Simulation summary

1. monoclinic CuFeI4 (space group C2, no. 5): DFT-LDA maximum spin magnetic moment on a single atom 3.353 μB
2. FeCo14Ge (space group P4/mmm), neutral O interstitial, 32-atom cell: OFR2 density of states within about 0.4 eV of the Fermi energy 1.006 states/eV per atom, DOS spin polarization near E_F -56.99 %, net μ_spin per cell 48.05 μB, maximum spin magnetic moment on a single atom 2.561 μB
3. (001) monoclinic ScNb2O6 surface (space group P2_1/c, no. 14), slab thickness = 5.7 Å: r2SCAN meta-GGA γ_surf 1.14 J/m²
4. trigonal Ba3ScTa2O9 (space group P-3m1, no. 164), neutral oxygen self-interstitial, 30 atoms/cell: WC density of states within about 0.4 eV of the Fermi energy 0.000 states/eV per atom
5. monoclinic Tl2PbHfS4 (space group C2/c, no. 15), neutral sulfur self-interstitial, 32-atom cell, chemical potentials of the pure elements: AM05 (remark: doubtful: it includes the strain energy of another functional's geometry) defect formation energy 1.00 eV
6. Mg2MnI6 (space group P-31m), sheet, 1 layer: SCAN+rVV10 formation energy per atom -1.23 eV atom⁻¹
7. (0001) rhombohedral Sc4Ir2Rh surface (space group R-3m, no. 166), slab thickness = 14.6 Å: r2SCAN+D3(BJ)-ATM+SOC γ_surf 1.35 J/m²
8. (001) alpha-BaCu2S2 surface, slab thickness = 10.2 Å: r2SCAN meta-GGA γ_surf 0.64 J/m²
9. orthorhombic Ca2RuIrSn4 (space group Amm2, no. 38), silver dopant on an iridium site, 1/4 substitution: r2SCAN meta-GGA energy of substitution 1.09 eV
10. monoclinic Sr2Bi2O2Se3 (space group C2/m, no. 12): HSE06 hybrid DFT calculated largest eigenvalue gap in the neighborhood of the Fermi level 1.715 eV, calculated energy separation between the highest filled and lowest empty states 1.715 eV
11. Co2NiTe6 (space group P-31m), sheet, 2 layers: r2SCAN+rVV10 density of states within about 0.2 eV of the Fermi energy 0.380 states/eV per atom
12. monoclinic Ag4Cu5 (space group C2/m, no. 12): EAM (force field) bulk modulus B 119 GPa
13. Cs2LiMnH6 (space group P-3), neutral He interstitial, 30-atom cell, from the pure elements: HSE06 hybrid DFT (remark: doubtful: it includes the strain energy of another functional's geometry) defect formation energy 0.41 eV
14. (100) tetragonal HfTaGe surface (space group I4/mmm, no. 139), slab thickness = 7.7 Å: HSE06 hybrid DFT work function 4.29 eV
15. cubic In6AlGaPtO8 (space group F-43m, no. 216): r2SCAN meta-GGA formation energy per atom -1.83 eV atom⁻¹
16. (100) orthorhombic La2STe2 surface (space group Cmc2_1, no. 36), slab thickness = 9.0 Å: rev-vdW-DF2 E_vac − E_CBM 3.46 eV